Calculated properties

crystal; symmetry; case; theory; remark; result
HfZrNbN3(010) surface; Imm2, no. 44; 4.5 Å thick film; DFT (PBEsol); -; density of states within about 0.2 eV of the Fermi energy 0.457 states/eV per atom
γ′-Cu3Al(100) surface; -; 8.3 Å thick film; DFT-LDA; -; density of states within about 0.2 eV of the Fermi energy 0.391 states/eV per atom
Ru2PAs(010) surface; Pmc21, no. 26; 13.0 Å thick film; DFT (PBE); -; density of states within about 0.2 eV of the Fermi energy 0.530 states/eV per atom
LaY(10-10) surface; P63/mmc, no. 194; 12.7 Å thick film; DFT (PBEsol); -; density of states within about 0.2 eV of the Fermi energy 1.651 states/eV per atom
zincblende NbN; F-43m, no. 216; -; DFT-LDA; -; "density of states within about 0.2 eV of the Fermi energy 0.685 states/eV per atom; mean Fermi velocity ⟨v_F⟩ 3.791 10⁵ m/s"
TiTaGe2Si2(110) surface; F222, no. 22; 8.4 Å thick film; vdW-DF; -; density of states within about 0.2 eV of the Fermi energy 0.608 states/eV per atom
L10 PdAu; P4/mmm; (110) surface, 10.0 Å film; DFT-LDA; doubtful; density of states within about 0.2 eV of the Fermi energy 0.829 states/eV per atom
CaPd2As2; I4/mmm; (100) surface, 4.3 Å film; DFT-LDA; doubtful; density of states within about 0.2 eV of the Fermi energy 0.435 states/eV per atom
Ru; -; (10-10) film, about 9 Å thick, with Pd for the outermost Ru; PBE+D2; -; density of states within about 0.2 eV of the Fermi energy 1.283 states/eV per atom
TaN; -; (10-10)-oriented slab, approximately 8 Å thick, with Mo on the outermost Ta sites; DFT (PBE); -; "density of states within about 0.2 eV of the Fermi energy 0.653 states/eV per atom; spin polarisation near the Fermi level -6.11 %; highest spin moment of any atom 0.332 Bohr magnetons"
CoPdGe(100) surface; P4/nmm, no. 129; 8.9 Å thick film; DFT (PBEsol); -; "density of states within about 0.2 eV of the Fermi energy 0.971 states/eV per atom; spin polarisation near the Fermi level -51.55 %; highest spin moment of any atom 1.134 Bohr magnetons"
L12 Zr3Al; -; -; DFT (PBE); -; "density of states within about 0.2 eV of the Fermi energy 0.726 states/eV per atom; mean Fermi velocity ⟨v_F⟩ 3.191 10⁵ m/s"
RuCoSi2; P21; (001) surface, 4.6 Å film; r2SCAN meta-GGA; -; density of states within about 0.2 eV of the Fermi energy 0.630 states/eV per atom
rock-salt InN; Fm-3m; -; optB88-vdW; -; "density of states within about 0.2 eV of the Fermi energy 0.158 states/eV per atom; mean Fermi velocity ⟨v_F⟩ 2.705 10⁵ m/s"
CuRu3(111) surface; Pm-3m, no. 221; 8.6 Å thick film; vdW-DF-cx; -; "density of states within about 0.2 eV of the Fermi energy 1.721 states/eV per atom; spin polarisation near the Fermi level 5.79 %; highest spin moment of any atom 0.323 Bohr magnetons"
ZrMoN2; P-6m2, no. 187; -; DFT (PBE); -; "density of states within about 0.2 eV of the Fermi energy 0.526 states/eV per atom; VRH shear modulus G 125.6 GPa; Hill Young's modulus E_H 327.7 GPa; stiffness matrix element C11 455.0 GPa; stiffness matrix element C12 180.4 GPa; stiffness matrix element C13 211.0 GPa"
Rh2Cu3Al5; Cm; -; r2SCAN meta-GGA; -; density of states within about 0.2 eV of the Fermi energy 0.324 states/eV per atom
MoCoSi(110) surface; F-43m, no. 216; 5.8 Å thick film; RPBE; -; "density of states within about 0.2 eV of the Fermi energy 0.591 states/eV per atom; highest spin moment of any atom 0.005 Bohr magnetons"
GaAl2N2As; I-4m2; (100) surface, 6.8 Å film; DFT-LDA; -; density of states within about 0.2 eV of the Fermi energy 0.127 states/eV per atom
InBi; -; (100)-oriented slab, ~7 Å thick; DFT (PBEsol); -; density of states within about 0.2 eV of the Fermi energy 0.606 states/eV per atom
CeAl3(111) surface; Pm-3m, no. 221; 14.9 Å thick film; r2SCAN meta-GGA; doubtful; density of states within about 0.2 eV of the Fermi energy 1.337 states/eV per atom
AgCuAl2(100) surface; Imm2, no. 44; 4.4 Å thick film; r2SCAN meta-GGA; -; density of states within about 0.2 eV of the Fermi energy 0.489 states/eV per atom
Pt2Mo-type VNi2; -; -; optB86b-vdW; -; "density of states within about 0.2 eV of the Fermi energy 0.851 states/eV per atom; mean Fermi velocity ⟨v_F⟩ 3.537 10⁵ m/s"
fcc Cu; -; -; r2SCAN meta-GGA; -; "density of states within about 0.2 eV of the Fermi energy 0.285 states/eV per atom; mean Fermi velocity ⟨v_F⟩ 11.49 10⁵ m/s"
body-centered cubic Nb(001) surface; -; 11.6 Å thick film; revPBE; -; density of states within about 0.2 eV of the Fermi energy 1.312 states/eV per atom
CoAl3(11-20) surface; R-3m, no. 166; 4.2 Å thick film; r2SCAN meta-GGA; -; "density of states within about 0.2 eV of the Fermi energy 0.403 states/eV per atom; spin polarisation near the Fermi level -23.50 %; highest spin moment of any atom 1.608 Bohr magnetons"
FeCoTe2; P-4m2, no. 115; two-dimensional structure, 3L; r2SCAN meta-GGA; doubtful; density of states within about 0.2 eV of the Fermi energy 0.627 states/eV per atom
WAlN2(11-20) surface; P3m1, no. 156; 4.5 Å thick film; DFT (PBEsol); -; density of states within about 0.2 eV of the Fermi energy 0.249 states/eV per atom
Ta2NbP3(010) surface; Amm2, no. 38; 6.6 Å thick film; r2SCAN meta-GGA; doubtful: the cells may differ in a second way, such as a distortion that only some of them made, so their differences needn't come from the stated change; density of states within about 0.2 eV of the Fermi energy 0.513 states/eV per atom
Ga2NAs; R3m, no. 160; -; DFT (PBEsol); -; density of states within about 0.2 eV of the Fermi energy 0.131 states/eV per atom
FeTi2S4(001) surface; C2/m, no. 12; 15.2 Å thick film; vdW-DF-C09; -; density of states within about 0.2 eV of the Fermi energy 0.490 states/eV per atom
CoCu; C2/m, no. 12; -; r2SCAN meta-GGA; -; "density of states within about 0.2 eV of the Fermi energy 0.587 states/eV per atom; mean Fermi velocity ⟨v_F⟩ 4.053 10⁵ m/s; spin polarisation near the Fermi level -51.57 %; highest spin moment of any atom 1.814 Bohr magnetons"